Compound, Symmetry, Case, Method, Result
ordered In0.5Al0.5N, No. 160, "(0001) biaxial strain, ε = +0.5%", GGA-PBEsol, V/N 12.9 Å³/atom
Heusler AlPd2Zr, No. 225, -, LDA, formation energy -0.83 eV per atom
antifluorite lithium oxide, -, "(001) biaxial strain, ε = -2%", PBE+D3, strain-induced change in total energy 4.613 meV per atom; mean in-plane stress (negative in compression) -4.811 GPa
AlPbGeH, No. 156, -, revPBE, V/N 20.2 Å³/atom